Calculated properties

crystal & space group & case & functional & remark & result \\
\hline
the gas-phase dissociative ionization e⁻ + GeMe2F → GeMeF + CH3⁺ + 2 e⁻ & - & - & ωB97M-V//ωB97X-D3(BJ) & not checked against measurements & reaction threshold energy from thermochemistry at 0 K 11.32 eV \\
*CH$_{2}$CC(O)CHCCC → *CHCC(O)CHCCC + *H over Ir(211) & - & - & rev-vdW-DF2 & - & C-H separation at the saddle point for the dissociating bond 1.45 angstrom; TS imaginary mode frequency with a frozen slab (absolute value) 803 cm-1; total net Bader charge of the adsorbed species in the TS geometry -0.90 e; E$_{ZPE}$(TS) − E$_{ZPE}$(IS) -0.15 eV \\
clean TiN(100) surface & - & ordered monolayer of the phosphonic acid C10H6F17O3P (R-PO(OH)2 → RPO3* + H2, R = 1H,1H,2H,2H-perfluorodecyl), 3.2 molecules per nm², 2 per cell & rev-vdW-DF2 & - & number of gauche defects in the tails 0 per cell; avg. no. of bonds to substrate 3 per molecule; mean bonding distance between oxygen in the molecule and titanium in the surface 2.02 angstrom \\
the aqueous cleavage of the Si-O bond of Si(NHSiH3)2(OH)-OSiH3 (a cluster model of silicon oxynitride) by HF & - & 3 further explicit waters, etchant at 1 mol/L, associative path & ωB97M-V/SMD//B3LYP-D4 & this method missed its lab check & ΔE$_{el}$(separated reactants → product complex) -41.8 kJ/mol \\
free-standing wurtzite (P6_3mc) GaN(10-10) slab with 3 cation layers & - & bare & one-shot HSE06 on r²SCAN+rVV10 orbitals and geometries & not checked against measurements; the k-mesh can miss a band edge & electron affinity E$_{vac}$ − E$_{C}$ (bulk E$_{C}$, avg. of both faces) 3.51 eV \\
Au(111) + 0.9 Br nm⁻² (terrace) & - & etch step *AuBr + *Br → AuBr2(g) (the Au is an adatom, and takes Br from the terrace), 1.16 nm² cell & RPBE//r²SCAN+rVV10 & not checked against measurements; a higher saddle may lie on the way & activation energy barrier 0.02 eV; reverse reaction barrier with the products still adsorbed 0.61 eV \\
α-Si$_{3}$N$_{4}$ & P31c & interstitial O atom ($\mathrm{O_{i}}$) & r²SCAN & - & nearest-neighbour O–N distance, charge state +1 1.40 angstrom; nearest-neighbour O–Si distance, charge state -2 1.73 angstrom \\
one nickel atom on an unsupported 1T-PtS$_{2}$ monolayer with two sulfur vacancies, one on each side, at the closest possible distance & - & where it lands, in a periodic sheet of 46 atoms & HSE06+rVV10 on r²SCAN+rVV10 geometries & - & top filled electronic level, measured from the vacuum level on the side where the atom sits -6.17 eV; E$_{LUMO}$ vs. vacuum level on the side with the atom -4.93 eV \\
tetragonal (P42/nmc) HfO2 with Y on 12.5% of the cation sites, Si on 6.25% of the cation sites and compensating vacancies on 3.12% of the O sites & - & stress-free, one quasi-random Hf26Y4Si2O62 cell & LDA & not checked against measurements; the tetragonal cell is distorted, and is tetragonal only on average; the cell is held, and may deform if free & mean optical dielectric constant 4.91 \\
gas-phase dissociative electron attachment e⁻ + Mn(EtCp)2 → Mn(EtCp) + EtCp⁻ & - & - & ωB97M-V//ωB97X-D3(BJ) & not checked against measurements; a ground state's spin is unsure & reaction threshold energy from thermochemistry at 0 K 1.47 eV \\
isolated neutral Si–W diatomic system & - & lowest electronic state found, relative to the separate atoms & scalar-relativistic r²SCAN & not checked against measurements & interaction energy at a separation of 0.6 Å 802.9 eV; interaction energy at a separation of 0.7 Å 472.2 eV; interaction energy at a separation of 0.8 Å 293.1 eV \\
gas-phase ligand exchange between MoO$_{2}$F$_{2}$ and Si$_{2}$H$_{6}$ to form MoH(O)$_{2}$F and SiH$_{3}$SiH$_{2}$F & - & - & ωB97X-D3(BJ) & - & bond length r(Mo–F) (reactant 1, reacting bond) 1.84 angstrom; Mayer's bond order for the reacting molybdenum-fluorine bond in the first-listed reactant 0.82; Hirshfeld partial charge on the Mo atom of the first reactant 1.10 e; r(Si-H) for the reacting bond of reactant 2 1.49 angstrom; MBO(Si–H) for the reacting bond in the second reactant 0.95; Hirshfeld atomic charge of Si at the reaction center in reactant 2 0.2 e \\
wurtzite GaN alloyed with Lu at 4.17% of the cation sites & - & stress-free, one quasi-random Ga46Lu2N48 cell & HSE06 on r²SCAN+rVV10 geometries & this method missed its lab check & calculated band gap (counting any defect levels) 3.29 eV \\
Zn substituting for Sc at the Σ5 (210)[001] symmetric tilt grain boundary in L1_2-Al$_{3}$Sc & - & one solute atom per 1.12 nm² & GGA-PBEsol & not checked against measurements & Rice-Wang strengthening energy per solute atom (positive = strengthening, negative = embrittling), solute left at its as-cleaved site 0.05 eV \\
W(110) (clean surface) & - & reaction Hf(OtBu)4 → Hf(OtBu)3* + OtBu* (Hf(OtBu)4 = tetrakis(tert-butoxo)hafnium) at a full inhibitor layer of butylphosphonic acid (bound by BuPO3H2 → PC4H10O3* + ½ H2; 5.4 per nm²), less one molecule per cell,, 1.48 nm² cell, gas at 10 Pa & transition-state theory on optB88-vdW//r²SCAN+rVV10 & not checked against measurements; a surface atom is drawn up, over an unknown barrier; from a constrained structure, not a true saddle; the inhibitors move aside, over an unknown barrier; the reference layer relaxed to a lower form; with estimated vibrations & log10 of the rate constant from the adsorbed state in s⁻¹ at 250 °C -89.9 \\
gaseous RhI2 & - & name: rhodium diiodide & B2GP-PLYP-D3(BJ)//ωB97X-D3(BJ) & not checked against measurements; a ground state's spin is unsure; probably a little low, as the bonds to iodine come out too short & vertical EA 3.59 eV \\
GaAl$_{7}$N$_{8}$ & Cm & Ru replacing Ga ($\mathrm{Ru_{Ga}}$), an ordered alloy & r²SCAN & - & QTAIM charge of the Ru atom with the defect in the +3 charge state 1.63 e; QTAIM charge of the Ru atom with the defect in the +2 charge state 1.45 e; QTAIM charge of the Ru atom with the defect in the +1 charge state 1.24 e; QTAIM charge of the Ru atom with the defect in the 0 charge state 1.02 e; QTAIM charge of the Ru atom with the defect in the -2 charge state 0.33 e \\
gas-phase reaction NbBr5 → NbBr4 + Br & - & - & PBE0-D3(BJ) & not checked against measurements & bond-breaking enthalpy at 298 K 210.6 kJ/mol; entropy of reaction at 298 K and 1 bar 145 J/(mol K) \\
Nb at the Σ11 (113)[1-10] symmetric tilt grain boundary in bcc Mo & - & substituting for Mo 1.3 Å from the boundary plane, one solute atom per 0.99 nm² & r²SCAN & this method missed its lab check & energy of the segregated solute minus that of the solute on a substitutional site in bulk Mo -0.01 eV \\
gas-phase dissociative ionization e⁻ + Si(allyl)H3 → Si(allyl)H2 + H⁺ + 2 e⁻ & - & - & PBE0-D3(BJ)//ωB97X-D3(BJ) & not checked against measurements & reaction threshold energy from thermochemistry at 0 K 17.32 eV \\
amorphous indium gallium zinc oxide with an atomic ratio of In:Ga:Zn = 5:1:6 & - & O atom (bonded to 2 In and 2 Zn; 3.57 Å from the defect) at interstitial H (charge +1; as a hydroxyl; nearest metals In at 2.5 Å, In at 2.7 Å, In at 2.7 Å, Zn at 2.8 Å and Zn at 3.0 Å) & HSE06 on r²SCAN geometries & such values missed their lab check; a learned potential made the glass; the sign means little, as η is near 1 & ¹⁷O NMR quadrupolar coupling parameter C_Q 2.91 MHz \\
amorphous ternary oxide containing indium and zinc in a mole ratio of 1 to 3 & - & Zn atom (neighbours O at 1.83, 1.84 and 2.00 Å; nearest metal Zn at 2.94 Å; 2.37 Å from the defect) at an O vacancy (charge +2; the missing O was bonded to 4 Zn; nearest metals Zn at 2.4 Å, Zn at 2.5 Å, Zn at 2.6 Å, Zn at 2.6 Å and Zn at 3.3 Å) & HSE06 on r²SCAN geometries & such values missed their lab check; a learned potential made the glass; includes a lasting rearrangement of the glass & C_Q(⁶⁷Zn) 53.8 MHz; electric-field-gradient (EFG) asymmetry η 0.74 \\
gas-phase ion-pair formation e⁻ + SnMe2Et → SnMe2⁻ + C2H5⁺ + e⁻ & - & - & CCSD(T)//ωB97X-D3(BJ) & not checked against measurements & reaction threshold energy from thermochemistry at 0 K 8.82 eV \\
clean Si(001)-(2×1) with its surface layer replaced by Ge & - & reaction Sb (adatom) + Ge (top layer) → Sb (top layer) + Ge (adatom) (incorporation of an adatom), 2.36 nm² cell & r²SCAN+rVV10 & - & average Sb-surface bond length for an adsorbed Sb atom 2.65 angstrom; average bond length between Sb in the topmost layer and the host atoms 2.64 angstrom \\
near-interface Si dangling bond with three O neighbours in SiO$_{2}$/Si(001) (model 2) & - & 2.6 Å into the amorphous SiO2 from interface 1, total charge 0, reaction: Si• + H2 → Si-H + H & HSE06 & one path at one site in one model; the reactants have a lower arrangement; the products have a lower arrangement; this method missed its lab check & reaction energy 0.15 eV \\
aqueous conversion of [HfCl4(H2O)2] (octahedral, singlet) to [HfCl4(H2O)4] (dodecahedral, singlet) & - & balanced by liquid water & r²SCAN-D4/SMD//B3LYP-D4 with no outer waters & not checked against measurements & ΔG° at 25 °C 34.6 kJ/mol \\
amorphous indium gallium zinc oxide with an atomic ratio of In:Ga:Zn = 2:1:2 & - & Zn atom (bonded to 4 O; 3.08 Å from the defect) at an O vacancy (charge 0; the missing O was bonded to 1 In and 3 Zn; nearest metals Zn at 1.5 Å, Zn at 1.6 Å, In at 2.0 Å, Zn at 3.1 Å and Ga at 3.6 Å) & LAK on r²SCAN geometries & such values missed their lab check; a learned potential made the glass & C_Q(⁶⁷Zn) 30.1 MHz \\
Pd at the Σ13 (320) symmetric tilt grain boundary about [001] in fcc Cu & - & one solute atom per 0.69 nm² & RPBE & only its sign in r2SCAN was checked against measurements & Rice-Wang strengthening energy per solute atom (positive = strengthening, negative = embrittling), solute left at its as-cleaved site 0.26 eV \\
polar orthorhombic ZrO$_{2}$ (space group 29) with a cation-site Ti fraction of 3.12% & - & stress-free, one quasi-random Zr31TiO64 cell, uniform polarization reversal with oxygen crossing the cation planes, through Pbcm & LDA & the same calculation in r2SCAN+rVV10 missed its lab check; real films switch at far lower fields & intrinsic coercive field from the maximum slope of the switching path, forward 13.8 MV/cm; E$_{c}$ (intrinsic, max. path slope, backward) 13.9 MV/cm \\
α-cristobalite SiO2(101) with 4.9 single silanols per nm² & - & band of the Si-O stretch of OH bonded to Si (mixed with the bend of OH bonded to Si; motion of the slab's own bonds; the lower in wavenumber of 2 such; one mode per cell) at the reacting site after the step O-H* + MoOCl4 → O-MoOCl3* + HCl, 1.6 nm² cell & rev-vdW-DF2 & such values missed their lab check in r2SCAN+rVV10; the product may have lower forms; less sure, as it couples to atoms that were held & wave number (harmonic) 849 cm-1 \\
InAs (F-43m) with 6.25% of the In atoms replaced by Mg (1.1×10²¹ cm⁻³) & - & periodic array of neutral dopants, at the undoped r2SCAN+rVV10 lattice & r²SCAN & not checked against measurements & (E$_{VBM}$ − E$_{F}$)_SOC − (E$_{VBM}$ − E$_{F}$)_noSOC for the rigid-band pristine host with the same number of holes 0.102 eV \\
bare Rh(111) slab & - & F atom (bonded to Mo; F-Mo 1.87 Å) of intact adsorbed MoF6, coverage 1.01 per nm² & PBEsol ΔSCF on r²SCAN+rVV10 geometries & not checked against measurements; a charge-transfer final state, so the main line may lie higher & BE(F 1s) + Φ(adsorbate-free surface) − BE(F 1s, F bonded to Mo in MoF$_{6}$ gas) -4.85 eV \\